- CrRu₂Ir₅ (Cmmm, no. 65): GGA-PBE largest atomic moment 1.27 μB, magnetisation 0.00 T, size of the spin polarisation at Fermi level 0.0 %, lead of parallel spins over the best other order -12 meV per magnetic atom
- YbMnGe (Pnma, no. 62): r²SCAN largest atomic moment 3.89 μB, magnetisation 0.00 T, size of the spin polarisation at Fermi level 0.0 %, lead of parallel spins over the best other order -172 meV per magnetic atom
- RbFe3O5 (R32): r²SCAN largest atomic moment 3.82 μB, magnetisation 0.00 T, lead of parallel spins over the best other order -372 meV per magnetic atom
- FeGe₃O₈ (P2/m, no. 10): r2SCAN+U largest atomic moment 3.34 μB, magnetisation 0.00 T, lead of parallel spins over the best other order -100.3 meV per magnetic atom
- LiV₄O₄F (P2₁/m, no. 11): r2SCAN+rVV10 largest atomic moment 2.06 μB, magnetisation 0.00 T, lead of parallel spins over the best other order -439 meV per magnetic atom
- NiFeF6 (P-1): r2SCAN+U largest atomic moment 3.98 μB, magnetisation 0.00 T, lead of parallel spins over the best other order -34 meV per magnetic atom
- Y₂Co₃Al (R32, no. 155): r²SCAN largest atomic moment 1.70 μB, magnetisation 0.42 T, size of the spin polarisation at Fermi level 30 %, lead of parallel spins over the best other order 30 meV per magnetic atom
- MoI2Cl (Amm2): r2SCAN+rVV10 largest atomic moment 1.76 μB, magnetisation 0.00 T
- Ag2NiO2 (C2/m): GGA-PBE largest atomic moment 0.52 μB, magnetisation 0.00 T, size of the spin polarisation at Fermi level 0.0 %, lead of parallel spins over the best other order -4 meV per magnetic atom
- Ba2FePaO6 (Fm-3m): r2SCAN+U largest atomic moment 4.03 μB, magnetisation 0.00 T, lead of parallel spins over the best other order -4 meV per magnetic atom
- NaCrTiO₄ (P2₁/m, no. 11): r2SCAN+rVV10 largest atomic moment 2.35 μB, magnetisation 0.00 T, lead of parallel spins over the best other order -16 meV per magnetic atom
- CsMnPt₂ (I4̄2d, no. 122): GGA-PBE largest atomic moment 3.21 μB, magnetisation 0.00 T, size of the spin polarisation at Fermi level 0.0 %, lead of parallel spins over the best other order -105 meV per magnetic atom
- Mn₃Cd₃As₂Te₃ (Imm2, no. 44): r2SCAN+rVV10 (remark: the magnetic order is undecided) largest atomic moment 4.31 μB, magnetisation 0.19 T, lead of parallel spins over the best other order -317 meV per magnetic atom
- Fe₂GeO₅ (I4₁/amd, no. 141): r2SCAN+U largest atomic moment 4.02 μB, magnetisation 0.00 T, lead of parallel spins over the best other order -59.9 meV per magnetic atom
- Sr₂CoRuO₆ (C2/m, no. 12): r2SCAN+U largest atomic moment 2.92 μB, magnetisation 0.00 T, lead of parallel spins over the best other order -68 meV per magnetic atom
- FeO(OH) (P2₁/c, no. 14): r2SCAN+U largest atomic moment 3.99 μB, magnetisation 0.00 T, lead of parallel spins over the best other order -168 meV per magnetic atom; vs experimental value: FeO(OH) (α (goethite), Pnma): ordered moment 4 μB (for Fe); FeO(OH) (goethite, Pnma): saturation magnetisation 0.0025 T (weak parasitic ferromagnetism, approximate)
- Mn₅Co₃Si₂ (I4₁md, no. 109): r2SCAN+rVV10 largest atomic moment 3.25 μB
- Ta₅Co₃Sn₄ (P4̄3m, no. 215): r²SCAN largest atomic moment 0.09 μB, magnetisation 0.05 T, size of the spin polarisation at Fermi level 62 %, lead of parallel spins over the best other order 2 meV per magnetic atom
- Zn₃Fe₃O₈ (R3̄m, no. 166): r2SCAN+U largest atomic moment 3.96 μB, magnetisation 0.32 T, size of the spin polarisation at Fermi level 81 %, lead of parallel spins over the best other order -115 meV per magnetic atom
- Ba2ScIrO6 (Fm-3m): GGA-PBE largest atomic moment 0.80 μB, magnetisation 0.17 T, size of the spin polarisation at Fermi level 84 %, lead of parallel spins over the best other order 5 meV per magnetic atom
- Sc₃CoC₄ (Immm, no. 71): r²SCAN largest atomic moment 0.56 μB, magnetisation 0.00 T, size of the spin polarisation at Fermi level 0.0 %, lead of parallel spins over the best other order -6 meV per magnetic atom
- K₂MnO₂ (Immm, no. 71): HSE largest atomic moment 2.70 μB, magnetisation 0.00 T, lead of parallel spins over the best other order -36 meV per magnetic atom
- La8Mn3Fe4O24 (R-3): r2SCAN+U largest atomic moment 3.95 μB, magnetisation 0.71 T, lead of parallel spins over the best other order 25.1 meV per magnetic atom
- V₃Ni₃Pt₄Be₂ (I4̄m2, no. 119): r²SCAN largest atomic moment 1.37 μB, magnetisation 0.00 T, size of the spin polarisation at Fermi level 0.0 %, lead of parallel spins over the best other order -42.5 meV per magnetic atom
- BaCoN (Cmcm): r²SCAN largest atomic moment 1.47 μB, magnetisation 0.00 T, lead of parallel spins over the best other order -7 meV per magnetic atom
- LaYCo₁₀ (P6/mmm, no. 191): r²SCAN largest atomic moment 1.88 μB, magnetisation 1.08 T, size of the spin polarisation at Fermi level 64 %
- cubic Laves phase YbIr₂: r²SCAN largest atomic moment 0.43 μB, magnetisation 0.00 T, size of the spin polarisation at Fermi level 0.0 %, lead of parallel spins over the best other order -20 meV per magnetic atom
- Ba₂AlWO₆ (Fm3̄m, no. 225): r²SCAN largest atomic moment 0.45 μB, magnetisation 0.09 T, size of the spin polarisation at Fermi level 100 %, lead of parallel spins over the best other order 10 meV per magnetic atom
- Ce₃Ga₁₁ (Immm, no. 71): GGA-PBE largest atomic moment 0.85 μB, magnetisation 0.11 T, size of the spin polarisation at Fermi level 71 %, lead of parallel spins over the best other order 0.0 meV per magnetic atom
- KVMoF₆ (P4/nmm, no. 129): r2SCAN+U largest atomic moment 2.23 μB, magnetisation 0.00 T, lead of parallel spins over the best other order -44 meV per magnetic atom
- FeCoBe₄ (F4̄3m, no. 216): r²SCAN largest atomic moment 2.78 μB, magnetisation 0.95 T, size of the spin polarisation at Fermi level 39 %, lead of parallel spins over the best other order 71 meV per magnetic atom
- ordered K₀.₅Na₀.₅NiF₃ (Pmn2₁, no. 31): r²SCAN largest atomic moment 1.68 μB, magnetisation 0.00 T, lead of parallel spins over the best other order -88 meV per magnetic atom